Simulation summary

HSE06 on r²SCAN geometries gives an O atom (bonded to 1 In and 2 Ga; 2.86 Å from the defect) at interstitial H (charge +1; as a hydroxyl; nearest metals Ga at 2.4 Å, Ga at 2.5 Å, In at 2.7 Å, Ga at 2.8 Å and In at 3.5 Å) in low-density non-crystalline InGaZnO4 (mass density 5.53 g/cm³) (remark: such values missed their lab check; a learned potential made the glass) a quadrupole coupling C_Q of ¹⁷O of 5.66 MHz.